Computed values

Calculations on a Ga atom (in C2H7GaNO; bonded to O and N, and to 2 O of the surface) of the adsorbed product of the step O-Ga(NMe2)2* + H2O → O-Ga(NMe2)(OH)* + HNMe2 (earlier: Ga(NMe2)3 monomer binds at O-H and loses NMe2 as HNMe2) on hydroxylated wz-ZnO(0001) (5.6 μ-OH nm⁻²) (adsorbed at an areal density of 0.92/nm²) with r²SCAN+rVV10 (remark: the slab has an unscreened polarization field; the product may have lower forms) yield a bond length Ga-O of 1.81 Å, a bond length Ga-N of 1.98 Å, a shortest bond length Ga-O (to the surface) of 1.78 Å, a longest bond length Ga-O (to the surface) of 1.92 Å and a height above the adsorbate-free surface's top heavy atom of 1.4 Å.